With transition-state theory on optB88-vdW//r2SCAN+rVV10, we obtain for the reaction Mo(CO)6 → MoC6O6(NH2)* (in which the surface's Si-N bond parts, with what it took from the surface in brackets) at a full inhibitor layer of HCOOH (bound by HCOOH + NH2* → CHO2* + NH3; 4.3 per nm²) on amorphous Si3N4, surface groups: 4.3 NH2/nm² + 4.3 NH/nm² (1.16 nm² surface unit cell, gas-phase pressure of 10 Pa) (remark: not checked against measurements; its edge-sharing tetrahedra may be unusually reactive; one patch of a glass that a learned potential made; the slab has a lower form; with estimated vibrations) a log10 of the first-order rate constant for reaction of the adsorbed species, in s⁻¹, at 250 °C of -3.4.